Crystal; Case; Theory; Remark; r(Nb_attacked–O_leaving) [Å]; Nb–N_mol distance at the attacked Nb [Å]; Interatomic distance between the reacting molecule's N and the migrating H [Å]; Distance between the leaving O and the transferred H [Å]
amorphous Nb2O5; reaction Nb-O + NH3 → Nb-NH2 + H-O of one molecule with one Nb-O bond, at one 2 Å bond picked as typical, with the attacked Nb bonded to 6 O, and the leaving O to 2 Nb at an angle of 148° to the bond, in the product; r2SCAN+rVV10; "a learned potential made the glass; other bonds change too; the attacked bond doesn't fully break"; 2.26; 2.21; 2.73; 0.98